DFT results

Crystal & Symmetry & Case & Method & Remark & Result \\
\hline
tetragonal (P42/nmc) HfO$_2$ co-doped with Gd on 12.5% and Ce on 6.25% of the cation sites, with compensating vacancies on 3.12% of the O sites & - & cell and ions relaxed to zero stress, single Hf$_{26}$Gd$_4$Ce$_2$O$_{62}$ SQS cell & r2SCAN+rVV10 & not checked against measurements; the tetragonal cell is distorted, and is tetragonal only on average & mean optical permittivity 4.83 \\
gas-phase dissociative ionization e⁻ + RuCpCl(CO) → RuCpCl + CO⁺ + 2 e⁻ & - & - & PBE0-D3(BJ)//ωB97X-D3(BJ) & not checked against measurements & thermochemical threshold energy at 0 K 15.63 eV \\
(2×1) phase of H-covered Si(001) & - & reaction SnCl4(g) + H* → SnCl3* + HCl(g) (exchange with a surface group; the two bonds swap partners) at a surface Ge atom next to Ge, periodic surface cell, 2.36 nm² & RPBE//r2SCAN+rVV10 & not checked against measurements; other bonds change too & reaction energy (from the separated reactants to the separated products) -0.02 eV; reaction energy (from the separated reactants to the adsorbed products, before desorption) 0.07 eV; desorption energy of the gaseous product -0.09 eV \\
bare Ru(0001) vs. a-SiO$_2$ (4.1 OH/nm²) & - & initial uptake of tricarbonyl(trimethylenemethane)ruthenium after the inhibitor (dimethylamino)trimethylsilane (100 Pa; a layer with a one-molecule gap in each cell wherever it stays), under 10 Pa of precursor & transition-state theory on optB88-vdW//r2SCAN+rVV10 (no better than guessing on published processes) & r2SCAN+rVV10 missed its lab check on sticking probabilities; first steps on ideal surfaces, not a film's selectivity; one patch of a glass that a learned potential made; the reference surface relaxed to a lower form; the slab has a lower form; this approach missed its lab check on selectivity; uptake on Ru(0001) may be too high; uptake on SiO2 is rough & log10 of the uptake rate on Ru(0001) over that on SiO2 (150 °C) 15.8 \\
Os & P6$_3$/mmc & substitutional Si atom & r2SCAN meta-GGA & not checked against measurements & solution energy (against bulk Si) 0.54 eV \\
diamond cubic Si & Fd-3m & Co on Si's site, charge 0, spin 1/2, about C3v symmetry, nucleus: Si with 4 Si at 2.35 to 2.38 Å, 3.81 Å from the atom with the most spin, mean of 6 alike & DD-PBE0 on HSE06 geometries & not fully relaxed; may be spin-contaminated; the isotropic part lacks core polarization & isotropic ²⁹Si hyperfine coupling a 1.59 MHz; axial ²⁹Si hyperfine coupling b (A∥ = a + 2b) 0.96 MHz \\
amorphous InGaZnO4 of low density (4.75 g/cm³) & - & O atom (bonded to 1 In, 1 Ga and 1 Zn; 3.05 Å from the defect) at an O vacancy holding one H (charge -1; as H on metal; the missing O was bonded to 2 In, 1 Ga and 1 Zn; nearest metals Ga at 1.7 Å, Zn at 2.6 Å, In at 2.6 Å, In at 3.0 Å and Zn at 3.4 Å) & HSE06 on r2SCAN geometries & such values missed their lab check; a learned potential made the glass; it may ionize in a larger cell; metals trap two of the electrons, and in HSE06 such forms are almost never as stable as charge +1; includes a lasting rearrangement of the glass & quadrupole coupling C_Q of ¹⁷O 4.49 MHz \\
OH-terminated amorphous Al$_2$O$_3$ (7.2 OH nm⁻²) & - & reaction Mo(CO)6 → Mo(CO)5* + CO at a full inhibitor layer of methanesulfonic acid (bound by MeSO3H + OH* → CH3SO3* + H2O; 3.6 per nm²), surface cell area 1.11 nm², p = 10 Pa & transition-state theory on ωB97M-V//r2SCAN+rVV10 & not checked against measurements; an unconfirmed saddle; one patch of a glass that a learned potential made; the slab has a lower form; with estimated vibrations & log10 of the net rate per site in s⁻¹, ignoring competing reactions (150 °C) -26.5; log10 of the net rate per site in s⁻¹, ignoring competing reactions (250 °C) -21.2; log10 of the net rate per site in s⁻¹, ignoring competing reactions (350 °C) -17.6 \\
sinoite (Si$_2$N$_2$O) & - & substitutional Al impurity at the Si site, total magnetic moment 1 μB for q = 0 and 0 μB for q = -1 & HISS + one-dimensional multiphonon theory with HSE06 coupling & the carrier changes its orbital on the way; from an extrapolated curve; near or past the s-wave limit, so it only shows fast capture; such values missed their lab check badly, and real capture can be far faster & direct multiphonon capture cross-section at 300 K (hole capture at charge -1) 3.6e-12 cm² \\
second transition structure in the reaction where H$_2$SO$_4$ cleaves the Si–N bond of Si(NH$_2$)$_3$–NHSiH$_3$ (a molecular model of silicon nitride) in water & - & 3 further explicit waters, etchant at 1 mol/L, its parts already together, associative path; at this point: H transfer & ωB97M-V/SMD//B3LYP-D4 & - & Si-N Wiberg bond order (bond to the leaving group) 0.79; intrinsic atomic orbital charge on the central Si 1.74 e; intrinsic atomic orbital charge on the leaving N -1.19 e \\
Co & P63/mmc & randomly placed interstitial N atoms, 3.1 per 100 lattice sites, begun with parallel moments, atoms at rest, averaged over directions, two spin channels in parallel & PBEsol + Kubo-Greenwood & not checked against measurements; spin mixing could raise it & residual resistivity 26.3 μΩ cm; residual resistivity per defect concentration 8.4 μΩ cm per % of sites \\
HI_ads + O_ads → OH_ads + I_ads on silicon-terminated IrSi(011) (indexed with b < a < c) & - & - & RPBE//rev-vdW-DF2 & not checked against measurements & reaction energy (each species adsorbed separately) -2.66 eV \\
gaseous InCl(NC4H8) & - & name: chloro(pyrrolidino)indium & ωB97M-V//ωB97X-D3(BJ) & not checked against measurements & adiabatic ionization energy (the cation is in loosely held pieces) 4.92 eV \\
gas-phase ion-pair formation e⁻ + Zn(EtCp)2 → Zn(EtCp)⁺ + EtCp⁻ + e⁻ & - & - & B2GP-PLYP-D3(BJ)//ωB97X-D3(BJ) & not checked against measurements & thermochemical threshold energy at 0 K 8.23 eV \\
β-Si$_3$N$_4$ & P6$_3$/m & substitutional Sb impurity at the N site, N site with Si coordination number 3 and average bond distance 1.74 Å, supercell moment 0 μB for charge 0, 1 μB for charge -1 & r2SCAN meta-GGA & it has rearranged away from the named sites; one charge is never the lowest (negative U); this method missed its lab check & transition level above valence band (0/-1) 4.24 eV; transition level below conduction band (0/-1) 0.75 eV \\
free pair of neutral vanadium and krypton atoms & - & pair energy minus the sum of the isolated-atom energies, lowest state found & scalar-relativistic CCSD(T) & not checked against measurements & interaction energy (0.4 Å apart) 2728.5 eV; interaction energy (0.45 Å apart) 1918.2 eV; interaction energy (0.5 Å apart) 1395.2 eV; interaction energy (0.6 Å apart) 804.0 eV; interaction energy (0.7 Å apart) 494.0 eV; interaction energy (0.8 Å apart) 310.4 eV \\
ZrSi$_2$ & Cmcm & Si-on-Zr antisite defect & RPBE + dilute-defect thermodynamics & not checked against measurements & effective (Arrhenius) formation energy at 300 °C (stoichiometric crystal) 1.61 eV; effective (Arrhenius) formation energy at 300 °C (0.2 at.% excess Si) 0.07 eV; effective (Arrhenius) formation energy at 300 °C (0.2 at.% excess Zr) 4.67 eV \\
interstitial H near the interface of amorphous HfO2 on amorphous Al2O3 & - & 0.3 Å into the amorphous Al2O3 from interface 2, bonded to 1 O at charge +1, bonded to 2 Hf at charge -1, Fermi level at the VBM of amorphous HfO2, against H2 molecules & r2SCAN meta-GGA & one site in one model; its depth differs with its charge; not checked against measurements & formation energy (charge +1) -1.91 eV \\
pristine Ru(0001) & - & C atom (in C2H5; bonded to 3 H and C) of reacted EtI (split into C2H5 (on Ru) and I (on Ru)), at a coverage of 0.99/nm² & RPBE ΔSCF on r2SCAN+rVV10 geometries & not checked against measurements; other products may be lower & core-level C 1s binding-energy shift (relative to C bonded to 3 H and C in gaseous EtI, after adding the adsorbate-free surface's work function) -1.79 eV \\
electron-induced cleavage of a free Fe(C$_2$H$_4$)(CO)$_4$ molecule into neutral Fe(C$_2$H$_4$)(CO)$_3$, the CO⁺ fragment ion and 2 outgoing electrons & - & - & r2SCAN-D4//ωB97X-D3(BJ) & not checked against measurements; the double hybrid and the other functionals disagree; a ground state's spin is unsure & thermochemical threshold energy at 0 K 15.57 eV \\
the gas-phase reaction SiH2Cl2 → SiCl2 + H2 & - & - & optB88-vdW//PBE0-D3(BJ) & the same calculation in ωB97M-V missed its lab check on main-group barriers & activation enthalpy at 298 K (one step) 278.1 kJ/mol \\
H substituting for O in a stack of amorphous SiO$_2$ sandwiched between TiN(001) electrodes, with 1.7 nm⁻² of excess O & - & interface 1, 2.0 Å from the electrode's outermost plane, site bonded to 2 Si and 1 Ti, 8.6×10¹³ /cm² & DFT (PBEsol) & one site in one model & number of Bader electrons that the electrode gains from the defect -0.40; Bader charge of the H atom -0.68 e \\
amorphous oxide with a metal composition of In:Ga:Zn = 5:1:6 & - & O atom (bonded to 4 Zn; 3.38 Å from the defect) at an O vacancy holding one H (charge +1; as H on metal; the missing O was bonded to 2 In and 2 Zn; nearest metals Zn at 2.0 Å, In at 2.3 Å, Zn at 2.4 Å, In at 2.5 Å and Zn at 2.9 Å) & HSE06 on r2SCAN geometries & such values missed their lab check; a learned potential made the glass & quadrupole coupling C_Q of ¹⁷O -3.55 MHz \\
gas-phase reaction InCl2(NiPr2) → InHCl2 + iPrN=CMe2 & - & - & transition-state theory on PBE0-D3(BJ) & not checked against measurements & log10 of the high-pressure rate constant in s⁻¹ (200 °C) -2.4; log10 of the high-pressure rate constant in s⁻¹ (300 °C) 0.3; log10 of the high-pressure rate constant in s⁻¹ (400 °C) 2.2 \\